Computed values

Formula, System, Functional, Remark, "Adsorption energy for molecular (undissociated) adsorption, negative if favourable [eV]"
bare W(110), "H2 adsorbed, 1.13 nm² cell", optB88-vdW//r²SCAN+rVV10, not checked against measurements; the adsorbed molecule has a nearly broken bond, -0.35
amorphous SiO₂ with 4.1×10¹⁴ OH/cm², "Mo(C6H6)2 adsorbed on a full inhibitor layer of bis(dimethylamino)dimethylsilane (bound by SiMe2(NMe2)2 + H* → SiC4H12N* + C2H7N; 2.1 per nm²), less one molecule per cell,, surface cell area 1.45 nm²", optB88-vdW//r²SCAN+rVV10, not checked against measurements; a structure isn't fully relaxed; one patch of a glass that a learned potential made; the reference layer relaxed to a lower form; the slab has a lower form, -0.96